Crystal, Case, Method, Remark, Peak total electron-impact ionization cross section [Å²], Electron energy at the peak of the ionization cross section [eV]
gaseous IrCp(vtms), name: (cyclopentadienyl)(vinyltrimethylsilane)iridium, binary-encounter-Bethe (BEB) theory on G0W0 levels//ωB97X-D3(BJ), not checked against measurements, 40.5, 68